First-principles data

1. ZrAl (Cmcm), stoichiometric crystal: PBEsol + transition-state theory with r2SCAN vibrations (remark: the same calculation in r2SCAN missed its lab check on diffusion in compounds; a lower path may exist) activation energy for net-transport (non-tracer) diffusion of whole formula units along the b axis at 300 °C 4.41 eV, common logarithm of the b-axis net-transport diffusivity (not the tracer value) of whole formula units in cm²/s at 100 °C -59.4, common logarithm of the b-axis net-transport diffusivity (not the tracer value) of whole formula units in cm²/s at 300 °C -38.6, common logarithm of the b-axis net-transport diffusivity (not the tracer value) of whole formula units in cm²/s at 400 °C -32.9
2. Mo3Al8 (C2/m, monoclinic), stoichiometric, monoclinic cell with β = 101°: r2SCAN + transition-state theory with r2SCAN vibrations (remark: this method missed its lab check on diffusion in compounds; a lower path may exist) Arrhenius activation energy of the a-axis mass-transport diffusion coefficient of complete formula units (not a tracer coefficient) at 300 °C 5.28 eV, log10 of the mass-transport (not tracer) diffusion coefficient of whole formula units in cm²/s at 100 °C along the a axis -69.8, log10 of the mass-transport (not tracer) diffusion coefficient of whole formula units in cm²/s at 300 °C along the a axis -45.0, log10 of the mass-transport (not tracer) diffusion coefficient of whole formula units in cm²/s at 400 °C along the a axis -38.1, frequency factor D0 for net diffusion of complete formula units along [100], not tracer diffusion 30 cm²/s, activation volume of the non-tracer, net-transport diffusivity of entire formula units in the [100] direction 1.48 atomic volumes
3. AlHf (Cmcm, orthorhombic), at stoichiometry: r2SCAN + transition-state theory with r2SCAN vibrations (remark: this method missed its lab check on diffusion in compounds; a lower path may exist) Ea(Df.u., ∥ c, 300 °C) for net transport of whole formula units, non-tracer 4.32 eV, log10 Dc of whole formula units (Dc in cm²/s, net transport along c, not tracer) at 100 °C -59.1, log10 Dc of whole formula units (Dc in cm²/s, net transport along c, not tracer) at 300 °C -38.8, log10 Dc of whole formula units (Dc in cm²/s, net transport along c, not tracer) at 400 °C -33.2, c-axis Arrhenius prefactor of the net-transport diffusivity of formula units, non-tracer 0.1 cm²/s, c-axis activation volume for net diffusive transport of whole formula units (not tracer diffusion) 0.69 atomic volumes
4. Ni2Al3 (P-3m1), 0.2 at.% excess Al: r2SCAN + transition-state theory with r2SCAN vibrations (remark: this method missed its lab check on diffusion in compounds; leaves out a mechanism that could be faster; a lower path may exist) Ea(Df.u., ∥ c, 300 °C) for net transport of whole formula units, non-tracer 3.07 eV, log10 Dc of whole formula units (Dc in cm²/s, net transport along c, not tracer) at 100 °C -46.0, log10 Dc of whole formula units (Dc in cm²/s, net transport along c, not tracer) at 300 °C -31.2, log10 Dc of whole formula units (Dc in cm²/s, net transport along c, not tracer) at 400 °C -27.2, c-axis Arrhenius prefactor of the net-transport diffusivity of formula units, non-tracer 7e-05 cm²/s, c-axis activation volume for net diffusive transport of whole formula units (not tracer diffusion) 0.85 atomic volumes